Simulation summary

ferroelectric orthorhombic HfO2, complex of Sc incorporated on the Hf sublattice and Ta incorporated on the Hf sublattice, ground-state configuration in each charge state / DD-r²SCAN (remark: not checked against measurements) / lowest principal elastic dipole moment at charge 0 (positive sign: defect expands the lattice) -5.4 eV / second-largest principal component of the elastic dipole tensor for charge state 0 (positive if the defect expands the lattice) -4.5 eV / P_1 in the 0 charge state (elastic dipole principal values ordered P_1 ≥ P_2 ≥ P_3, positive for dilatation of the crystal) -3.1 eV
amorphous indium gallium zinc oxide with an atomic ratio of In:Ga:Zn = 3:2:1, O atom (bonded to 1 In and 2 Ga; 2.98 Å from the defect) at interstitial H (charge -1; as a hydroxyl; nearest metals Ga at 2.6 Å, In at 2.7 Å, In at 2.8 Å, In at 3.0 Å and In at 3.4 Å) / HSE06 on r²SCAN geometries (remark: such values missed their lab check; a learned potential made the glass; it may ionize in a larger cell; metals trap two of the electrons, and in HSE06 such forms are almost never as stable as charge +1; the sign means little, as η is near 1) / nuclear quadrupole coupling constant C_Q of ¹⁷O 4.16 MHz
Ru2Al3 [I4/mmm], vacancy-mediated Zn diffusion, replacing ruthenium, with a ruthenium-site vacancy as its partner / DFT-r2SCAN / Q_Bader(Zn), lowest-energy state -0.72 e / magnetic moment of the zinc atom in the minimum-energy configuration 0 Bohr magnetons / ground-state relaxation volume 1.3 Å^3 / shortest Zn–Al interatomic distance in the most stable configuration 2.60 Å / shortest Zn–Ru interatomic distance in the most stable configuration 2.77 Å
HfZrO4 [Pc], complex of Al incorporated on the Hf sublattice and Ta incorporated on the Hf sublattice, polar orthorhombic phase, Hf and Zr in alternate (001) planes, charge -1, spin 1/2, about C1 symmetry, nucleus: Zr with 7 O at 2.02 to 2.31 Å, 3.43 Å from the atom with the most spin / r²SCAN on HSE06 geometries (remark: not checked against measurements) / ⁹¹Zr quadrupole coupling constant C_Q -26.6 MHz